formula; case; theory; remark; result
Cu(100) whose terrace holds 3.9 I atoms per nm²; etch step *CuI + *I → CuI2(g) (the Cu is an adatom, and takes I from the terrace), lateral cell area of 1.01 nm²; rev-vdW-DF2//r²SCAN+rVV10; "not checked against measurements; its electronic state is in doubt; the open-shell product is less sure"; "ΔE_r for forming the separated products 3.24 eV; E_des of the gaseous product 3.26 eV; desorption energy of the gaseous product from its lowest adsorbed form found 3.56 eV"
the reaction cyclo[CH(SiI2)CHCHCHCH]* → cyclo[CH(SiI)CHCHCHCH]* + I* on Ni-terminated δ-Ni2Si(100) (axes b < a < c); -; optB88-vdW//rev-vdW-DF2; not checked against measurements; reaction energy relative to isolated adsorbed species, without coadsorbate interactions -0.27 eV
clean GaN (10-10) facet; "reaction SiH2Cl2(g) → SiH2Cl* + Cl* (dissociative adsorption; SiH2Cl goes to the N atom and Cl to the Ga atom) at two bonded surface atoms (bare Ga and bare N), 1.32 nm² slab cell"; ωB97M-V//r²SCAN+rVV10; not checked against measurements; reaction energy ΔE, separated reactants → product -3.08 eV
the reaction CoCl2* + Si* → CoCl* + SiCl* on Si-terminated CoSi2(111); -; optB88-vdW//rev-vdW-DF2; this method puts whole depositions too far uphill; reaction energy relative to isolated adsorbed species, without coadsorbate interactions -0.29 eV
bare Ru(0001); "reaction CoCp(CO)2 → C7H4CoO2* + H* (by C-H scission; CoCp(CO)2 = dicarbonyl(cyclopentadienyl)cobalt) at a full inhibitor layer of (dimethylamino)trimethylsilane (bound by SiMe3(NMe2) → SiC5H14N* + ½ H2; 1.9 per nm²), 1.57 nm² cell"; optB88-vdW//r²SCAN+rVV10; "not checked against measurements; the inhibitors move aside, over an unknown barrier"; adsorbed-product state energy with respect to the isolated reactants -1.49 eV
W(110) with 8.0 F per nm² on its terrace; etch step *WF5 + *F → WF6(g) (the W is an adatom, and takes F from the terrace), 1.13 nm² cell; r²SCAN+rVV10; not checked against measurements; "ΔE_r for forming the separated products 3.55 eV; ΔE_rxn before desorption of the products 1.53 eV; E_des of the gaseous product 2.03 eV"
hydrogenated amorphous silicon carbonitride (SiCN:H) with 39% H (modelled as Si36N22C28H54); reaction Si-CH3 + CH3OH → Si-OCH3 + CH4 of one molecule with one Si-CH3 bond, lowest found in a search over such bonds; PBE0-D3(BJ) on r²SCAN+rVV10 geometries; "the same calculation in r2SCAN+rVV10 missed its lab check on reaction energies; the glass is a bond-switching model"; reaction energy E_rxn (w.r.t. the isolated molecule and bare glass, by-product outgassed, negative if downhill) -1.43 eV
dissociation of adsorbed cyclo[C(CH2CH3)(SiH3)CHCHCHCH] into adsorbed EtCp and SiH3 on the Ni/Si-terminated (111) surface of NiSi; -; rev-vdW-DF2; not checked against measurements; reaction energy relative to isolated adsorbed species, without coadsorbate interactions -1.17 eV